According to r2SCAN with spin–orbit coupling, mobile holes (h⁺) in K₂ZrO₃ (space group No. 62) has a Seebeck coefficient at 600 K (doping 1e+18 per cm³) of 758 μV/K, a Seebeck coefficient at 600 K (doping 1e+19 per cm³) of 559 μV/K, a Seebeck coefficient at 600 K (doping 1e+20 per cm³) of 362 μV/K and a Seebeck coefficient at 600 K (doping 1e+21 per cm³) of 173 μV/K.

According to r2SCAN with spin–orbit coupling, CB electrons in Ca₃P₂ (space group No. 12) has a Seebeck coefficient at 600 K (doping 1e+18 per cm³) of -743 μV/K, a Seebeck coefficient at 600 K (doping 1e+19 per cm³) of -545 μV/K, a Seebeck coefficient at 600 K (doping 1e+20 per cm³) of -347 μV/K and a Seebeck coefficient at 600 K (doping 1e+21 per cm³) of -155 μV/K.